Computed values

[DFT (r2SCAN)] tetragonal CsYFe4As4 [P4/mmm]: magnetic moment per atom = 0.00 μB/atom
[r2SCAN0] rhombohedral Ba2Mg(BO3)2 [R-3m]: E_form = -3.06 eV atom⁻¹
[r2SCAN+U] NdCuO3 [Pnma]: bulk modulus B = 119 GPa
[DFT (r2SCAN)] hexagonal Ta5CN4 [P-6m2]: magnetic moment per atom = 0.00 μB/atom
[Boltzmann equation in r2SCAN] rhombohedral actinium sulfide [R-3c], temperature: 300: r2SCAN direction-averaged lattice thermal conductivity κL at room temperature = 3.41 W/(m K), lowest principal lattice thermal conductivity at room temperature from the phonon Boltzmann equation with r2SCAN force constants = 3.13 W/(m K), κL anisotropy (max/min) at room temperature from the r²SCAN phonon BTE = 1.14, mean relative spectral width of the phonon modes at room temperature from Boltzmann transport theory at the r²SCAN level = 2.16 %, Wigner coherence term as a fraction of the total lattice thermal conductivity at room temperature (r2SCAN, Boltzmann transport) = 3.38 %
[hybrid DFT (HSE06)] monoclinic BiNb3O9 [Pc]: magnetic moment per atom = 0.00 μB/atom
[DFT (r2SCAN)] tetragonal TiVC [I-42d]: elastic shear modulus = 113 GPa, elastic modulus = 288 GPa
[the bands' velocities (r2SCAN, with PBEsol's spin-orbit correction)] Lu3SiSe2 [Immm], spin-orbit: if heavy: plasma energy ħω_p (r2SCAN) = 4.27 eV
[DFT (r2SCAN)] LiMgZnNb3N6 [C2]: volume = 10.4 Å³ per atom
[G0W0 from r2SCAN] rhombohedral SbPo2Te2 [R-3m], start: r²SCAN: G0W0 quasiparticle lifetime of electrons 2 eV above the Fermi level = 6.3 fs, inelastic mean free path (IMFP) of 2 eV electrons from G₀W₀ = 5.5 nm, τh at 2 eV (G₀W₀) = 7.2 fs, inelastic mean free path (IMFP) of 2 eV holes from G₀W₀ = 8.5 nm, inelastic mean free path (IMFP) of 5 eV electrons from G₀W₀ = 4.0 nm
[optB86b-vdW] Pb2S3 [C2/m]: density = 6.21 g/cm^3, formation energy ΔEcp relative to the most competing phases = 115 meV/atom
[DFT (r2SCAN)] hexagonal MoRe4N3 [P6_3/mmc]: magnetic moment per atom = 0.00 μB/atom
[hybrid DFT (HSE06)] trigonal CeHfTaO6 [P312]: computed minimum direct energy gap = 3.96 eV, computed Eg^SOC = 3.89 eV, density = 7.79 g/cm^3, formation energy ΔEcp relative to the most competing phases = 37 meV/atom
[perturbation theory (r2SCAN)] orthorhombic Cu3TaTe2Se2 [Cmm2], temperature: 900, bands: hse06, carriers: electrons, doping: 19: ε∞ used in AMSET = 7.5
[r2SCAN+U] FeO [Ama2]: elastic shear modulus = 32 GPa, elastic modulus = 89 GPa; vs measured: FeO (cubic, Fm-3m): shear modulus = 46.8 GPa (single crystal, isotropic average, zero-pressure intercept of linear fit below 4.7 GPa, GHz ultrasonic interferometry)
[r2SCAN+rVV10] triclinic SrCa3Sb4S8F4 [P1]: elastic shear modulus = 16 GPa, elastic modulus = 40 GPa